DFT results

Task: estimate the r2SCAN+rVV10 result for the reaction [C4H9S]* + Ru(EtCp)2 → EtCp* + [C4H9S]Ru(EtCp) (Ru(EtCp)2 = bis(ethylcyclopentadienyl)ruthenium) at a full inhibitor layer of butanethiol (bound by BuSH + OH* → C4H9S* + H2O; 2.7 per nm²), less one molecule per cell, on a-TiO$_{2}$ slab with 4.1 surface OH per nm² (simulation cell cross-section 1.46 nm²) (remark: not checked against measurements; a higher saddle may lie on the way; from a constrained structure, not a true saddle; one patch of a glass that a learned potential made; the constraint may raise the top; the products lie above the transition state).
Answer: transition-state energy relative to the separated reactants 1.23 eV

Task: estimate the ωB97M-V//r2SCAN+rVV10 result for the reaction N-H* + HfI4 → N-HfI3* + HI (first ligand exchange) on β-Si$_{3}$N$_{4}$(0001) with mixed NH$_{2}$ (6.0 per nm²) and NH (6.0 per nm²) termination (periodic surface cell, 1.50 nm²) (remark: r2SCAN+rVV10 missed its lab check on barriers; a lower path may exist).
Answer: transition-state energy relative to the separated reactants -0.78 eV and reverse barrier height with respect to an intermediate 0.75 eV